Computed values

At the vdW-DF-cx level, BiVO$_4$ (Cmmm) (on the lattice of BiNbO4) shows a calculated direct gap E$_g$,dir of 0.255 eV.